At the LDA level, InMo in Pm3̄m (remark: doubtful: it includes the strain energy of another functional's geometry) shows a ΔE_mix vs. Im3̄m Mo and Im3̄m In of 509.7 meV atom⁻¹.